Computed values

Q: What does HSE give for SnCuU (space group No. 194) ((0001)-plane biaxial strain: +1%)?
A: The net magnetic moment μ is 1.0 Bohr magnetons per atom.